Computed values

Q: What does rev-vdW-DF2 give for decomposition of adsorbed RuCl2(CO)2 to adsorbed RuCl2(CO) and adsorbed CO on the Ru(0001) surface (remark: this method puts whole depositions too far uphill)?
A: The reaction energy for separately adsorbed reactants and products is 0.32 eV.

Q: What does RPBE//r2SCAN+rVV10 give for the etch step *WO2 + *Cl → WO2Cl(g) (the W is an adatom, and takes Cl from the terrace) on W(110) with a terrace Cl coverage of 0.9 nm⁻² (1.13 nm^2 surface supercell) (remark: not checked against measurements; a higher saddle may lie on the way)?
A: The E_a is 1.06 eV and the reverse barrier from the adsorbed products is 0.31 eV.

Task: estimate the transition-state theory on PBE0-D3(BJ) result for the gas-phase reaction ZnEt2 + H2S → ZnEt(SH) + C2H6 (remark: not checked against measurements; the barrier from the reactants' complex may be much higher).
Answer: log10 of the rate per molecule in s⁻¹ at a co-reactant partial pressure of 100 Pa and 200 °C -3.5, log10 of the rate per molecule in s⁻¹ at a co-reactant partial pressure of 100 Pa and 300 °C -2.5 and log10 of the rate per molecule in s⁻¹ at a co-reactant partial pressure of 100 Pa and 400 °C -1.7

Task: estimate the transition-state theory on r2SCAN+rVV10 (no better than guessing on published processes) result for the initial uptake of methoxo(methyl)bis(methylcyclopentadienyl)hafnium after the inhibitor bis(dimethylamino)dimethylsilane (100 Pa; a full layer wherever it stays) on pristine Cu(111) compared to a-SiO2 with a surface OH density of 4.1 per nm² (precursor pressure of 10 Pa) (remark: this method missed its lab check on sticking probabilities; first steps on ideal surfaces, not a film's selectivity; one patch of a glass that a learned potential made; the limits are for a further step that takes 1 s or no time; the reference surface relaxed to a lower form; the slab has a lower form; this approach missed its lab check on selectivity; uptake on Cu(111) may be too high; uptake on SiO2 may be too high).
Answer: lower bound on the base-10 logarithm of the uptake rate on Cu(111) relative to SiO2 at 150 °C 8.7, lower bound on the base-10 logarithm of the uptake rate on Cu(111) relative to SiO2 at 250 °C 6.5, lower bound on the base-10 logarithm of the uptake rate on Cu(111) relative to SiO2 at 350 °C 5.3, upper limit of the log10 uptake-rate ratio Cu(111)/SiO2 at 150 °C 13.9, upper limit of the log10 uptake-rate ratio Cu(111)/SiO2 at 250 °C 11.6 and upper limit of the log10 uptake-rate ratio Cu(111)/SiO2 at 350 °C 9.6

Task: estimate the HSE06 result for polar orthorhombic (Pca21) ZrO2 with Gd on 6.25% of the cation sites, Ga on 6.25% of the cation sites and compensating vacancies on 3.12% of the O sites (stress-free, one quasi-random Zr28Gd2Ga2O62 cell).
Answer: orientationally averaged static dielectric constant, clamped cell 35.2, ε_a at fixed strain (static, long axis) 20.3, clamped static relative permittivity along b 26.6 and static relative permittivity ε_r along the polar c-axis at constant strain 58.9

Task: estimate the HSE06 on r2SCAN geometries result for an In atom (bonded to 5 O at 2.04 to 2.23 Å) in a-InGaZnO (In:Ga:Zn = 1:1:2) (defect-free, melt-quenched sample 6) (remark: such values missed their lab check, which had only other elements; a learned potential made the glass).
Answer: QCC C_Q for In-115 -240 MHz

Task: estimate the transition-state theory on r2SCAN+rVV10 result for the reaction Mo(MeCp)(CO)2(NO) → Mo(CO)2(NO)* + MeCp* (Mo(MeCp)(CO)2(NO) = dicarbonyl(methylcyclopentadienyl)(nitrosyl)molybdenum) on amorphous TiO2 with 4.1 OH per nm² (1.46 nm² cell, gas at 10 Pa) (remark: this method missed its lab check on sticking probabilities; a lower path may exist; one patch of a glass that a learned potential made; the saddle may be that of another motion; with estimated vibrations).
Answer: log10(A / s⁻¹) for the reaction from the adsorbed state at 250 °C 12.8 and log10 of the forward rate constant from the adsorbed state (s⁻¹) at 250 °C -4.5

Q: What does HSE06-D3(BJ)//r2SCAN+rVV10 with a ωB97M-V cluster correction give for the reaction O-H* + SiH2Cl2 → O-SiH2Cl* + HCl (first ligand exchange) on Si(100)-2×1 slab with one OH on every dimer atom on one side of the row and one H on every dimer atom on the other (slab area 1.18 nm² per cell) (remark: not checked against measurements)?
A: The E_ads before reaction (negative = bound) is -0.56 eV, the reaction energy with reactants and products at infinite separation is -0.49 eV, the energy of reaction with all products still adsorbed, relative to the isolated reactants is -0.71 eV and the ΔE_des (gaseous product) is 0.22 eV.

Q: What does transition-state theory on optB88-vdW//r2SCAN+rVV10 (no better than guessing on published processes) give for the initial uptake of MoO2Cl2 after the inhibitor (dimethylamino)trimethylsilane (100 Pa; a layer with a one-molecule gap in each cell wherever it stays) on bare Mo(110) versus 4H-SiC(0001), with one OH on each top Si atom (precursor at 10 Pa) (remark: r2SCAN+rVV10 missed its lab check on sticking probabilities; first steps on ideal surfaces, not a film's selectivity; this approach missed its lab check on selectivity; uptake on Mo(110) may be too high; uptake on hydroxylated SiC is rough)?
A: The lg of the uptake rate on Mo(110) relative to that on hydroxylated SiC, at 250 °C is 8.5, the lg of the uptake rate on Mo(110) relative to that on hydroxylated SiC, at 400 °C is 7.9 and the lg of the uptake rate on Mo(110) relative to that on hydroxylated SiC, at 550 °C is 7.5.

Q: What does PBE0-D3(BJ) give for the gas-phase reaction S(OEt)2 → SH(OEt) + MeCHO (remark: not checked against measurements)?
A: The ΔH_rxn at 298 K is 22.5 kJ mol⁻¹ and the entropy of reaction at 298 K and 1 bar is 184 J/(mol K).

Task: estimate the r2SCAN result for a B interstitial defect in 4H-SiC (4H polytype, charge +3, C3v symmetry, local vibrational mode: the 2nd highest of 2, 2-fold degenerate, in a phonon gap) (remark: its lab check passed, but had no case like this).
Answer: harmonic vibrational wavenumber 646 1/cm, ω_harm (reduced displacement set for functional comparison) 649 1/cm and harmonic LVM frequency for ¹⁰B instead of ¹¹B at the defect B site 654 1/cm

Task: estimate the PBE0-D3(BJ)//ωB97X-D3(BJ) result for the gas-phase ion-pair formation e⁻ + V(OMe) → V⁺ + OCH3⁻ + e⁻ (remark: not checked against measurements).
Answer: minimum energy thermochemically required for the reaction at 0 K 9.12 eV

Q: What does LDA give for planar-constrained hexagonal h-AlN with 4.17% of the cations replaced by Lu (zero external stress, random alloy modelled by one Al46Lu2N48 SQS) (remark: not checked against measurements)?
A: The unit-cell edge length a is 3.301 Å and the cell length c is 4.138 Å.

Task: estimate the B3LYP-D4/C-PCM result for the aqueous cleavage of the Si-N bond of SiF-NH at a corner of the cage Si4(NH)6, whose other corners bear H (a cluster model of silicon nitride) by HF2⁻ (3 further explicit waters, etchant at 1 mol/L, associative path) (remark: this method missed its lab check; ωB97M-V's Si-N barriers are far below those from measured etch rates).
Answer: rise in G at 25 °C evaluated between the same two points as the ωB97M-V barrier 34.9 kJ mol⁻¹

Q: What does PBEsol give for 3-atom gold nucleus on α-cristobalite SiO2(101) bearing 4.9 single (non-geminal) silanols per nm² (most stable structure located, not reacted with the substrate) (remark: the same calculation in r2SCAN+rVV10 missed its lab check)?
A: The binding energy per atom relative to isolated adatoms (positive = bound) is 1.34 eV, the formation energy per atom with respect to bulk metal is 1.94 eV and the per-atom atomization energy of the supported cluster, to free atoms and the bare surface is 1.79 eV.

Q: What does HSE06 ΔSCF on r2SCAN geometries give for a pair made of a substitutional Ti impurity at the Si site and a missing N atom in β-Si3N4 (charge -1, on the N site with 3 Si at 1.73 Å, atom: Ti with 3 N at 1.96 to 2.08 Å and 1 Si at 2.51 Å, part of the defect) (remark: such values missed their lab check, which had only other elements)?
A: The Ti 2p binding energy minus that of titanium substituting for silicon in charge state 0 is -2.23 eV.

Q: What does HSE06 on r2SCAN geometries give for an O atom (bonded to 1 In, 1 Ga and 1 Zn at 1.85 to 2.03 Å) in amorphous InGaZnO4 of low density (5.24 g/cm³) (defect-free, quenched sample 1) (remark: such values missed their lab check; a learned potential made the glass)?
A: The C_Q(¹⁷O) is 6.11 MHz.

Q: What does r2SCAN+rVV10 give for a ferroelectric Pca2_1 ZrO2(001) film sandwiched between Pt(111) electrodes under short-circuit conditions (single-domain film of 8 cation layers, sharp interfaces, fcc Pt electrodes strained to the film lattice, P relative to cubic fluorite) (remark: this method missed its lab check; the electrode is strained by up to 5.3%; an electrode reconstructed; includes any change in the interface's bonding)?
A: The ferroelectric modulation of the electron barrier height (polarisation away from minus towards the electrode) is -0.09 eV, the n-type Schottky barrier shift for P away from the electrode relative to P toward it, rescaled to a thick ferroelectric layer is -0.08 eV and the effective interfacial screening length is -0.007 Å.

Task: estimate the RPBE on rescaled rev-vdW-DF2 geometries result for Ni-doped Cu(100) (one substitutional dopant, site 5.4 Å below the surface) (remark: the same calculation in rev-vdW-DF2 missed its lab check on pure metals).
Answer: substitutional defect formation energy E_f (μ_Ni from ferromagnetic bulk Ni, μ_Cu from bulk Cu) 0.00 eV

Q: What does PBE0-D3(BJ)//ωB97X-D3(BJ) give for the gas-phase dissociative electron attachment e⁻ + Ru(allyl)2(cod) → Ru(allyl)2⁻ + cod (cod: 1,5-cyclooctadiene) (remark: not checked against measurements)?
A: The minimum energy thermochemically required for the reaction at 0 K is 1.24 eV.

Q: What does PBE0-D3(BJ)//ωB97X-D3(BJ) give for the gas-phase dissociative electron attachment e⁻ + Zr(tBu)Cl3 → ZrCl3⁻ + tBu (remark: not checked against measurements; a ground state's spin is unsure)?
A: The minimum energy thermochemically required for the reaction at 0 K is 1.24 eV.

Q: What does r2SCAN+rVV10 give for an inhibitor layer of acetic acid (bound by AcOH + OH* → C2H3O2* + H2O) on amorphous Ta2O5 film surface with an areal OH density of 4.7/nm² (simulation cell cross-section 1.27 nm²) (remark: this method missed its lab check on layers' densities and losses; one patch of a glass that a learned potential made; the slab has a lower form)?
A: The mean reaction energy of the molecules added between 0 and 0.8 per nm² is -0.51 eV, the mean reaction energy of the molecules added between 0.8 and 1.6 per nm² is -0.50 eV, the mean reaction energy of the molecules added between 1.6 and 2.4 per nm² is -0.20 eV, the mean reaction energy of the molecules added between 2.4 and 3.1 per nm² is -0.11 eV and the mean reaction energy of the molecules added between 3.1 and 3.9 per nm² is -0.01 eV.

Q: What does r2SCAN+rVV10 give for AlN (wurtzite), Sc content 8.33% of cation sites (film orientation (0001), +3% biaxial strain, Al44Sc4N48 simulation cell, one quasi-random structure)?
A: The average volume per cation is 22.08 Å3, the c/a ratio is 1.505, the mean u parameter is 0.3949 and the σ_∥ (mean in-plane stress, tensile positive) is 11.6 GPa.

Q: What does scalar-relativistic r2SCAN give for an isolated pair of neutral B and C atoms (lowest electronic state found, positive if the C end is positive)?
A: The net electric dipole at a pair distance of 0.6 Å is 0.45 D, the net electric dipole at a pair distance of 0.7 Å is 0.22 D, the net electric dipole at a pair distance of 0.8 Å is -1.01 D, the net electric dipole at a pair distance of 0.9 Å is -2.25 D, the net electric dipole at a pair distance of 1 Å is 0.18 D and the net electric dipole at a pair distance of 1.1 Å is 0.04 D.

Task: estimate the r2SCAN on r2SCAN+rVV10 geometries result for a C atom (in C2H5S; bonded to 2 H, C and S) of reacted EtSH (split into C2H5S (on Hf) and H (on O)) on bare m-HfO2(-111) surface (at a coverage of 0.76/nm²) (remark: other products may be lower).
Answer: Bader effective charge of carbon in the ground state -0.04 e, q_Bader(C) with the core hole (hole charge included) -1.09 e and gain in QTAIM electron population of the adsorbate due to the core hole (exaggerates the charge transfer) 0.22

Q: What does HSE06 give for a substitutional F impurity at the As site in CuAu-ordered Ga0.5Al0.5As [P-4m2, No. 115] (ordered alloy)?
A: The nearest-neighbour F–Al distance, charge state +2 is 1.89 Å, the magnitude of the F displacement from its lattice site for defect charge +2 is 0.94 Å, the nearest-neighbour F–Al distance, charge state 0 is 1.87 Å, the magnitude of the F displacement from its lattice site for defect charge 0 is 1.30 Å, the nearest-neighbour F–Al distance, charge state -2 is 1.77 Å and the magnitude of the F displacement from its lattice site for defect charge -2 is 1.39 Å.

Task: estimate the r2SCAN result for an O atom (bonded to 4 Zn; 2.91 Å from the defect) at interstitial H (charge -1; as a hydroxyl; nearest metals Zn at 2.2 Å, Zn at 2.3 Å, Zn at 2.4 Å, Zn at 2.6 Å and In at 2.8 Å) in indium zinc oxide (amorphous, 1 In per 3 Zn) (remark: such values missed their lab check; a learned potential made the glass; it may ionize in a larger cell; metals trap two of the electrons, and in HSE06 such forms are almost never as stable as charge +1).
Answer: C_Q(¹⁷O) -2.54 MHz and electric-field-gradient (EFG) asymmetry η 0.61

Task: estimate the RPBE on rescaled rev-vdW-DF2 geometries result for Sb_Si in IrSi(011) (Si-terminated, top-plane site) (indexed with b < a < c) (remark: the same calculation in rev-vdW-DF2 missed its lab check on pure metals; reference state: a whole plane shifted sideways, so it may depend on the slab's size).
Answer: ΔE_seg (this site minus the equivalent site at 4.5 Å depth) -1.55 eV

Q: What does rev-vdW-DF2//r2SCAN+rVV10 give for the etch step (*Ge)(*GeH)2GeH + NH3(g) → (*Ge)(*GeH)GeH(NH2) + *GeH2 (NH3 breaking the Ge-Ge chain bond) on (110) surface of germanium with every outermost atom terminated by a single hydrogen atom (supercell cross-section 1.36 nm²) (remark: r2SCAN+rVV10 missed its lab check on barriers)?
A: The energy barrier from the adsorbed reactants to the transition state is 1.86 eV, the E(TS) − E(separated reactants) is 1.69 eV, the backward barrier is 0.47 eV and the overall activation barrier ΔE‡ (largest uphill difference between any state and a subsequent one) is 1.86 eV.

Task: estimate the r2SCAN+rVV10 result for one NH3 molecule in a-BN (sp²) (single-cell bottleneck in a ring containing 6 boron and 6 nitrogen atoms, center-to-nearest-atom distance 1.88 Å in the pristine glass, closest approach 1.82 Å between H and N, evaluated at the transition state) (remark: the glass is a bond-switching model; for the intact gas, which may also react with the glass; a lower path may be missing).
Answer: 7th highest guest harmonic frequency in the frozen-host approximation 760 1/cm, 8th highest guest harmonic frequency in the frozen-host approximation 680 1/cm, 9th highest guest harmonic frequency in the frozen-host approximation 540 1/cm, 10th highest guest harmonic frequency in the frozen-host approximation 410 1/cm and 11th highest guest harmonic frequency in the frozen-host approximation 370 1/cm

Task: estimate the r2SCAN-D4//ωB97X-D3(BJ) result for the gas-phase dissociation Al(MeCp)Me2 → Al(MeCp)Me + CH3 (remark: not checked against measurements).
Answer: bond strength (BDE, 0 K) 3.02 eV

Task: estimate the r2SCAN result for a Zn atom (neighbours O at 1.91, 1.94, 1.99 and 2.02 Å; nearest metal In at 3.08 Å) in a-InGaZnO (In:Ga:Zn = 2:2:1) (defect-free, melt-quenched sample 3) (remark: not checked against measurements; a learned potential made the glass).
Answer: Zn 1s BE shift (initial state only) vs. mean Zn BE of the defect-free film 0.27 eV